{"formula": "Nb-Pd compound NbPd", "sg": "C2/m", "xc": "DFT (PBEsol)", "E_f [eV atom⁻¹]": -0.3}
{"formula": "Ru8Si3Ge", "sg": "Pm", "xc": "DFT (PBEsol)", "E_f [eV atom⁻¹]": -0.3}
{"formula": "Ni-Au-In compound Ni4Au3In2", "sg": "C2/m", "xc": "HSE06 hybrid DFT", "E_f [eV atom⁻¹]": -0.1}
{"formula": "Ga3BP4", "sg": "Amm2", "xc": "r2SCAN meta-GGA", "E_f [eV atom⁻¹]": -0.3}
{"formula": "Zr-Nb-Mn compound ZrNbMn4", "sg": "P-3m1", "xc": "PET-OMat-S (machine-learned potential)", "E_f [eV atom⁻¹]": -0.2}
{"formula": "titanium manganese antimonide TiMn2Sb", "sg": "Fm-3m", "xc": "DFT (PBEsol)", "E_f [eV atom⁻¹]": -0.3}
{"formula": "Ti-Co-Sn compound TiCoSn", "sg": "P6_3/mmc", "xc": "DFT-LDA", "remark": "doubtful: it includes the strain energy of another functional's geometry", "E_f [eV atom⁻¹]": -0.3}
{"formula": "Hf2FeIn", "sg": "P4/mmm", "xc": "MACE-MPA-0 (machine-learned potential)", "E_f [eV atom⁻¹]": -0.2}
{"formula": "Ba-Pd-Cu-Zn compound Ba4PdCuZn2", "sg": "P-6m2", "xc": "r2SCAN meta-GGA", "E_f [eV atom⁻¹]": -0.3}
{"formula": "Pt2Co2SiGe", "sg": "P4mm", "xc": "DFT (PBEsol)", "E_f [eV atom⁻¹]": -0.4}
{"formula": "Ca6Cu2Au", "sg": "P-31m", "xc": "DFT-LDA", "remark": "doubtful: it includes the strain energy of another functional's geometry", "E_f [eV atom⁻¹]": -0.1}
{"formula": "sodium silver thallium sulfide Na2AgTl3S6", "sg": "C2/m", "xc": "HSE06 hybrid DFT", "E_f [eV atom⁻¹]": -0.4}
{"formula": "SnGeSb4Te8", "sg": "C2/m", "case": "2D form, 1-layer slab", "xc": "r2SCAN meta-GGA", "remark": "doubtful: it includes the strain energy of another functional's geometry", "E_f [eV atom⁻¹]": -0.1}
{"formula": "CoPSe", "sg": "Pca21", "xc": "MACE-MPA-0 (machine-learned potential)", "E_f [eV atom⁻¹]": -0.4}
{"formula": "Ga3N2P", "sg": "C2", "xc": "DFT (PBEsol)", "E_f [eV atom⁻¹]": -0.4}
{"formula": "lanthanum titanium oxide La4Ti3O12", "sg": "R-3", "xc": "r2SCAN meta-GGA", "E_f [eV atom⁻¹]": -3.7}
{"formula": "MoAs2", "sg": "C2/m", "xc": "OFR2", "remark": "doubtful: it includes the strain energy of another functional's geometry", "E_f [eV atom⁻¹]": -0.3}
{"formula": "SnGe3STe2Se", "sg": "P1", "xc": "DFT (PBEsol)", "E_f [eV atom⁻¹]": -0.2}
{"formula": "Cs2PtF4Cl2", "sg": "I4/mmm", "xc": "DFT (PBEsol)", "E_f [eV atom⁻¹]": -1.9}
{"formula": "Ge6Si5C", "sg": "Cm", "xc": "PET-OMat-S (machine-learned potential)", "E_f [eV atom⁻¹]": 0.2}
{"formula": "pyrite-type platinic oxide", "xc": "WC", "remark": "doubtful: it includes the strain energy of another functional's geometry", "E_f [eV atom⁻¹]": -0.6, "experimental value": "PtO2 (phase not stated): formation enthalpy -133.98 kJ/mol (298 K)"}
{"formula": "ScTi3", "sg": "Cmcm", "xc": "MACE-MPA-0 (machine-learned potential)", "E_f [eV atom⁻¹]": 0.1}
{"formula": "molybdenum cobalt nickel silicide MoCoNi2Si5", "sg": "I-4m2", "xc": "DFT-LDA", "remark": "doubtful: it includes the strain energy of another functional's geometry", "E_f [eV atom⁻¹]": -0.3}
{"formula": "Pt3O4", "sg": "Pm-3n", "xc": "DFT-LDA", "remark": "doubtful: it includes the strain energy of another functional's geometry", "E_f [eV atom⁻¹]": -0.8, "experimental value": "Pt3O4 (phase not stated): formation enthalpy -39 kcal/mol (298 K)"}